r2SCAN+rVV10 run on AlCl3 on Si(111) whose top Si atoms each carry one OH, molecular adsorbate, areal density 0.87 nm⁻² (remark: not checked against measurements; an idealized termination; counts from the monomer, though the vapour can be largely dimers) finished: ΔE_ads (negative means binding) = -1.93 eV
RPBE-D3//r2SCAN+rVV10 run on tBuOH adsorbed on fluorinated monoclinic HfO2(-111), with 18.3 F per nm², molecular adsorbate, areal density 0.76 nm⁻² (remark: not checked against measurements; the surface is metastable, as it has a lower form; a bond of the surface opens) finished: ΔE_ads (negative means binding) = -0.94 eV
HSE06-D3//r2SCAN+rVV10 run on HBr adsorbed on α-quartz SiO2(0001) with 9.7 geminal silanols per nm², coverage 0.70 per nm², intact (remark: the same calculation in r2SCAN+rVV10 missed its lab check) finished: ΔE_ads (negative means binding) = -0.27 eV
HSE06-D3//r2SCAN+rVV10 run on atomic H adsorbed on hydroxylated α-Al2O3(0001), with 5.1 terminal OH and 5.1 bridging OH per nm², coverage of 0.73 nm⁻² (remark: not checked against measurements) finished: ΔE_ads (negative means binding) = -0.08 eV, adsorption energy referenced to half a gas-phase H2 molecule = 2.19 eV
RPBE//rev-vdW-DF2 run on CH3C(CH2)CH3 adsorbate on the Al/Co-terminated CoAl(110) facet (remark: the same calculation in rev-vdW-DF2 missed its lab check) finished: binding energy to the surface (negative if bound) = -0.08 eV, reaction energy of formation from gaseous CH4 and gaseous H2 = 3.60 eV
ωB97M-V//r2SCAN+rVV10 run on EtOH adsorbed on β-Si3N4(0001) with 6.0 NH2 and 6.0 NH per nm², molecular adsorbate, areal density 0.67 nm⁻² (remark: not checked against measurements) finished: ΔE_ads (negative means binding) = -0.54 eV
optB88-vdW//rev-vdW-DF2 run on SiCl3N(CH3)2 on Si-terminated tetragonal MoSi2(112) (remark: the same calculation in rev-vdW-DF2 missed its lab check) finished: binding energy to the surface (negative if bound) = -1.04 eV, ΔE_f (references: CH4(g), NH3(g), SiH4(g), HCl(g), H2(g)) = -2.26 eV
RPBE//rev-vdW-DF2 run on Ru(EtCp)(dmpd) adsorbed on Ru(0001) precovered with 1.3 (EtCp) per nm², 1.59 nm² cell, dmpd: 2,4-dimethylpentadienyl (remark: the same calculation in rev-vdW-DF2 missed its lab check on clean surfaces) finished: binding energy to the surface (negative if bound) = 1.00 eV, change in E_ads with respect to the pristine surface (positive = less strongly bound) = 0.38 eV
rev-vdW-DF2//r2SCAN+rVV10 run on GaEt3 adsorbed on hydroxylated wurtzite ZnO(0001), with 5.6 bridging OH per nm², molecular adsorbate, areal density 0.92 nm⁻² (remark: not checked against measurements; the slab has an unscreened polarization field; at best metastable, as a reacted form is lower in r2SCAN+rVV10; a bond of the surface opens) finished: ΔE_ads (negative means binding) = -1.44 eV
RPBE-D3//r2SCAN+rVV10 run on hexafluorobutadiene adsorbed on fluorinated monoclinic ZrO2(-111), with 18.0 F per nm², molecular adsorbate, areal density 0.75 nm⁻² (remark: not checked against measurements; the surface is metastable, as it has a lower form) finished: ΔE_ads (negative means binding) = -0.21 eV
r2SCAN+rVV10 run on MoCl5 on the Co(0001) surface covered by one monolayer of H occupying fcc threefold hollows, molecular adsorbate, areal density 1.19 nm⁻² (remark: not checked against measurements; partly dissociated, with a bond stretched by over 18%) finished: ΔE_ads (negative means binding) = -0.93 eV
RPBE//rev-vdW-DF2 run on SiF(CH3)3* on Mo(110) (remark: the same calculation in rev-vdW-DF2 missed its lab check) finished: binding energy to the surface (negative if bound) = 0.16 eV, formation energy ΔE_f with respect to gaseous CH4, SiH4, HF and H2 = -0.10 eV